Computed values

| crystal | case | method | remark | decadic logarithm of the reactive sticking coefficient at 300 °C in the absence of blocking by the layer |
|---|---|---|---|---|
| SiCl$_{3}$–H bond-breaking step SiHCl$_{3}$* → SiCl$_{3}$* + H* on Si-terminated NiSi$_{2}$(111) with 5.2 CH$_{2}$CHCH$_{2}$ nm⁻² preadsorbed | simulation cell of 1.15 nm² in the surface plane | harmonic transition-state theory on RPBE//rev-vdW-DF2 | the layer has a lower arrangement that the search missed; the surface itself rearranges; the search may have missed a lower arrangement of the layer; no saddle was found on the path; may be too fast, as any rise to the separated fragments isn't counted | -17.0 |
| splitting of surface-bound HCl into surface-bound Cl and H on (112)-oriented, Si-terminated tetragonal WSi$_{2}$ predosed with nitrogen to a surface density of 7.2 atoms/nm² | simulation cell of 1.24 nm² in the surface plane | harmonic transition-state theory on rev-vdW-DF2 | this method missed its lab check on clean surfaces' barriers; the saddle has no imaginary mode on a rigid slab; the surface itself rearranges; any barrier to entering the layer is left out | -0.8 |
| reaction Ir(cod)(Cp)* → Ir(cod)* + (Cp)* on Ir(111) precovered with 1.2 (Cp) per nm² | 1.61 nm² cell, cod: 1,5-cyclooctadiene | harmonic transition-state theory on rev-vdW-DF2 | this method missed its lab check on clean surfaces' barriers; any barrier to entering the layer is left out; DFT didn't follow the whole path; may be too fast, as any rise to the separated fragments isn't counted | -5.6 |
| the reaction SiH3Cl* → SiH2Cl* + H* on Si-terminated CoSi2(111) precovered with 9.9 Cl per nm² | 1.12 nm² cell | harmonic transition-state theory on RPBE//rev-vdW-DF2 | the layer has a lower arrangement that the search missed; the surface itself rearranges; the layer rearranges into a higher form than its reference, and a lower one may exist; may include a further rebuilding of the surface; DFT didn't follow the whole path | -23.7 |